Simulation summary

We ran WC on the (100) surface of D023-ZrGa3 (space group I4/mmm) (8.0 Å film) (remark: doubtful: it includes the strain energy of another functional's geometry) and found that its γ_surf is 1.49 J/m².
When the (11-20) CSi3 surface (space group R3m, rhombohedral) (6.8 Å slab) is calculated with PET-OMAD-S (machine-learned potential), the γ_surf is 1.05 J/m².
We ran PET-OMat-S (machine-learned potential) on the (110) MgAg2 surface (space group C2/m, monoclinic) (5.9 Å slab) and found that its γ_surf is 0.81 J/m².
When the (001) surface of Ta2B (ditantalum boride) (space group Pbcn, orthorhombic) (5.6 Å slab) is calculated with DFT-PBEsol, the γ_surf is 2.98 J/m².
When the (11-20) surface of RuIr (space group R-3m) (4.0 Å film) is calculated with DFT-r2SCAN, the γ_surf is 3.03 J/m².
When the (001) surface of TaGe2 (tantalum digermanide) (space group Fddd, orthorhombic) (11.1 Å slab) is calculated with PET-MAD-S 1.6 (machine-learned potential), the γ_surf is 1.65 J/m².
When the (100) surface of TiSi (space group Cmmm) (7.2 Å film) is calculated with DFT-PBEsol, the γ_surf is 1.74 J/m².
When the (100) surface of C54 TiSi2 (space group Fddd) (4.8 Å film) is calculated with DFT-r2SCAN (remark: doubtful: it includes the strain energy of another functional's geometry), the γ_surf is 2.01 J/m².